Simulation summary

[r2SCAN meta-GGA] BaAl4 in I4/mmm: lattice constant a = 4.567 Å, lattice constant c = 11.31 Å, density = 3.455 g/cm³, mean distance to the nearest neighbour = 2.868 Å, shortest distance from Ba to its first shell of neighbours = 3.500 Å, longest distance from Ba to its first shell of neighbours = 3.634 Å [experiment: a = 4.57, c = 11.25 Å (Al4Ba type), density = 3.54 g/cm³ (X-ray density)]
[GGA-PBE] GeSi3 in P-4m2, +1% biaxial strain in the (100) plane: volume = 21.6 Å³ per atom
[r2SCAN meta-GGA] hexagonal-diamond germanium in P63/mmc, under uniaxial strain of -1.5% in the [11-20] direction (remark: doubtful: so small a gap may close between the k-points): computed band gap = 0.09 eV
[PET-OMat-S (machine-learned potential)] C2 Nb1 Ti1 in P63mc: elastic constant C11 = 225.8 GPa, elastic constant C12 = 287.2 GPa, elastic constant C13 = 86.42 GPa, elastic constant C33 = 309.4 GPa, elastic constant C44 = 85.51 GPa
[GFN1-xTB (tight binding)] Ge1 Si4 in R-3m: volume = 22.4 Å³ per atom
[GGA-PBE] Bi1 Fe2 O6 Ru1 in R3: lattice constant a = 5.346 Å, lattice constant c = 14.37 Å, density = 7.252 g/cm³, mean distance to the nearest neighbour = 1.996 Å
[HSE06@PBE] Nb1 O5 Ta1 in P21/m, (001) in-plane biaxial strain of +1.5%: computed smallest direct gap = 3.794 eV
[DFT-LDA] vanadium(II) chloride (VCl2) in C2/m, (001) in-plane biaxial strain of -2% (remark: doubtful): mean electron effective mass = 1.57 electron masses